{"compound": "vacancy-ordered double perovskite cesium hexachlorotellurate(IV)", "method": "AFQMC on cohesion (with the RPA's size correction)", "cohesive energy from auxiliary-field quantum Monte Carlo [eV atom⁻¹]": 2.85, "relative correlation contribution to the cohesive energy [%]": 45.7}
{"compound": "Ca2 F2 S1", "space_group": "P-3m1, No. 164", "method": "AFQMC on cohesion (with the RPA's size correction)", "cohesive energy from auxiliary-field quantum Monte Carlo [eV atom⁻¹]": 5.14, "relative correlation contribution to the cohesive energy [%]": 24}
{"compound": "LiBF4 (lithium borofluoride)", "space_group": "P3121, No. 152", "method": "AFQMC on cohesion (with the RPA's size correction)", "cohesive energy from auxiliary-field quantum Monte Carlo [eV atom⁻¹]": 5.03, "relative correlation contribution to the cohesive energy [%]": 23}
{"compound": "Cd1 Mg1 Se4 Zn2", "space_group": "I-42m, No. 121", "method": "AFQMC on cohesion (with the RPA's size correction)", "cohesive energy from auxiliary-field quantum Monte Carlo [eV atom⁻¹]": 2.969, "relative correlation contribution to the cohesive energy [%]": 36}
{"compound": "Na1 O4 Rb1 Zn3", "space_group": "Cm, No. 8", "method": "AFQMC on cohesion (with the RPA's size correction)", "cohesive energy from auxiliary-field quantum Monte Carlo [eV atom⁻¹]": 3.51, "relative correlation contribution to the cohesive energy [%]": 43}
{"compound": "CaSiN2 (calcium silicon nitride)", "space_group": "Cmce, No. 64", "method": "AFQMC on cohesion (with the RPA's size correction)", "cohesive energy from auxiliary-field quantum Monte Carlo [eV atom⁻¹]": 5.415, "relative correlation contribution to the cohesive energy [%]": 39}
{"compound": "orthorhombic calcium dichloride", "space_group": "Pnnm, No. 58", "method": "AFQMC on cohesion (with the RPA's size correction)", "cohesive energy from auxiliary-field quantum Monte Carlo [eV atom⁻¹]": 4.28, "relative correlation contribution to the cohesive energy [%]": 21, "experimental value": "cohesive energy 296 kcal/mol"}
{"compound": "Ba2 Cu1 O4 Sc1", "space_group": "P4/mmm, No. 123", "method": "AFQMC on cohesion (with the RPA's size correction)", "cohesive energy from auxiliary-field quantum Monte Carlo [eV atom⁻¹]": 5.558, "relative correlation contribution to the cohesive energy [%]": 37}
{"compound": "N3 Na1 Si2", "space_group": "Cmc21, No. 36", "method": "AFQMC on cohesion (with the RPA's size correction)", "cohesive energy from auxiliary-field quantum Monte Carlo [eV atom⁻¹]": 5.414, "relative correlation contribution to the cohesive energy [%]": 38}
{"compound": "In2 O6 Sn1 Zn1", "space_group": "R3, No. 146", "method": "AFQMC on cohesion (with the RPA's size correction)", "cohesive energy from auxiliary-field quantum Monte Carlo [eV atom⁻¹]": 4.468, "relative correlation contribution to the cohesive energy [%]": 45}
{"compound": "Ba1 Be2 N2", "space_group": "I4/mcm, No. 140", "method": "AFQMC on cohesion (with the RPA's size correction)", "cohesive energy from auxiliary-field quantum Monte Carlo [eV atom⁻¹]": 4.872, "relative correlation contribution to the cohesive energy [%]": 36}
{"compound": "Mg4TeSe2S", "space_group": "P-4m2", "method": "AFQMC on cohesion (with the RPA's size correction)", "cohesive energy from auxiliary-field quantum Monte Carlo [eV atom⁻¹]": 3.531, "relative correlation contribution to the cohesive energy [%]": 29}
{"compound": "As2 Mg1 O6", "space_group": "P-31m, No. 162", "method": "AFQMC on cohesion (with the RPA's size correction)", "cohesive energy from auxiliary-field quantum Monte Carlo [eV atom⁻¹]": 4.54, "relative correlation contribution to the cohesive energy [%]": 51.4}
{"compound": "Ag1 As2 Ga3 Se2", "space_group": "P-4m2, No. 115", "method": "AFQMC on cohesion (with the RPA's size correction)", "cohesive energy from auxiliary-field quantum Monte Carlo [eV atom⁻¹]": 3.335, "relative correlation contribution to the cohesive energy [%]": 47}
{"compound": "In2Si2O7", "space_group": "C2/m", "method": "AFQMC on cohesion (with the RPA's size correction)", "cohesive energy from auxiliary-field quantum Monte Carlo [eV atom⁻¹]": 5.626, "relative correlation contribution to the cohesive energy [%]": 34}
{"compound": "α-BaTi(PO4)2", "method": "AFQMC on cohesion (with the RPA's size correction)", "cohesive energy from auxiliary-field quantum Monte Carlo [eV atom⁻¹]": 5.89, "relative correlation contribution to the cohesive energy [%]": 37}
{"compound": "Al2 Be1 N4 Si1", "space_group": "I-42m, No. 121", "method": "AFQMC on cohesion (with the RPA's size correction)", "cohesive energy from auxiliary-field quantum Monte Carlo [eV atom⁻¹]": 5.82, "relative correlation contribution to the cohesive energy [%]": 34}
{"compound": "C3 Sc4", "space_group": "I-43d, No. 220", "method": "AFQMC on cohesion (with the RPA's size correction)", "cohesive energy from auxiliary-field quantum Monte Carlo [eV atom⁻¹]": 6.056, "relative correlation contribution to the cohesive energy [%]": 40}
{"compound": "Ca1 F6 Sr2", "space_group": "Immm, No. 71", "method": "AFQMC on cohesion (with the RPA's size correction)", "cohesive energy from auxiliary-field quantum Monte Carlo [eV atom⁻¹]": 5.365, "relative correlation contribution to the cohesive energy [%]": 23}
{"compound": "P2 Pt1 Si3", "space_group": "P1, No. 1", "method": "AFQMC on cohesion (with the RPA's size correction)", "cohesive energy from auxiliary-field quantum Monte Carlo [eV atom⁻¹]": 5.02, "relative correlation contribution to the cohesive energy [%]": 50}
{"compound": "Ag1 As2 In3 S2", "space_group": "P-4m2, No. 115", "method": "AFQMC on cohesion (with the RPA's size correction)", "cohesive energy from auxiliary-field quantum Monte Carlo [eV atom⁻¹]": 3.257, "relative correlation contribution to the cohesive energy [%]": 47}
{"compound": "As2 Ca1", "space_group": "Pna21, No. 33", "method": "AFQMC on cohesion (with the RPA's size correction)", "cohesive energy from auxiliary-field quantum Monte Carlo [eV atom⁻¹]": 3.21, "relative correlation contribution to the cohesive energy [%]": 52}
{"compound": "Ge1 Hg1 Li2 Se4", "space_group": "I-42m, No. 121", "method": "AFQMC on cohesion (with the RPA's size correction)", "cohesive energy from auxiliary-field quantum Monte Carlo [eV atom⁻¹]": 3.047, "relative correlation contribution to the cohesive energy [%]": 42}
{"compound": "S4 Sn3", "space_group": "C2/m, No. 12", "method": "AFQMC on cohesion (with the RPA's size correction)", "cohesive energy from auxiliary-field quantum Monte Carlo [eV atom⁻¹]": 3.677, "relative correlation contribution to the cohesive energy [%]": 52}
{"compound": "Ba2 Mg1 O6 Se1", "space_group": "Fm-3m, No. 225", "method": "AFQMC on cohesion (with the RPA's size correction)", "cohesive energy from auxiliary-field quantum Monte Carlo [eV atom⁻¹]": 4.76, "relative correlation contribution to the cohesive energy [%]": 47}
{"compound": "Ag1 Cd2 F5", "space_group": "P3m1, No. 156", "method": "AFQMC on cohesion (with the RPA's size correction)", "cohesive energy from auxiliary-field quantum Monte Carlo [eV atom⁻¹]": 3.16, "relative correlation contribution to the cohesive energy [%]": 32}
{"compound": "Ba2 O8 P2 Sr1", "space_group": "R-3m, No. 166", "method": "AFQMC on cohesion (with the RPA's size correction)", "cohesive energy from auxiliary-field quantum Monte Carlo [eV atom⁻¹]": 5.82, "relative correlation contribution to the cohesive energy [%]": 34.4}
{"compound": "Cu2 Se2 Sr1", "space_group": "P-3m1, No. 164", "method": "AFQMC on cohesion (with the RPA's size correction)", "cohesive energy from auxiliary-field quantum Monte Carlo [eV atom⁻¹]": 3.79, "relative correlation contribution to the cohesive energy [%]": 42}
{"compound": "alpha-MgCl2", "space_group": "R-3m", "method": "AFQMC on cohesion (with the RPA's size correction)", "cohesive energy from auxiliary-field quantum Monte Carlo [eV atom⁻¹]": 3.649, "relative correlation contribution to the cohesive energy [%]": 25, "experimental value": "cohesive energy 3.713 eV per atom"}
{"compound": "In2 Mg1 S2 Se2", "space_group": "R-3m, No. 166", "method": "AFQMC on cohesion (with the RPA's size correction)", "cohesive energy from auxiliary-field quantum Monte Carlo [eV atom⁻¹]": 3.589, "relative correlation contribution to the cohesive energy [%]": 39}
{"compound": "ilmenite NaBiO3", "space_group": "R-3", "method": "AFQMC on cohesion (with the RPA's size correction)", "cohesive energy from auxiliary-field quantum Monte Carlo [eV atom⁻¹]": 3.63, "relative correlation contribution to the cohesive energy [%]": 63.4}
{"compound": "α-copper(I) gallium oxide", "method": "AFQMC on cohesion (with the RPA's size correction)", "cohesive energy from auxiliary-field quantum Monte Carlo [eV atom⁻¹]": 4.602, "relative correlation contribution to the cohesive energy [%]": 45}